Simulation summary

[ωB97X-D3(BJ)] gaseous WF3(NH2)⁻, doublet, anion of: amidotrifluorotungsten: largest F–W–N bond angle = 167 deg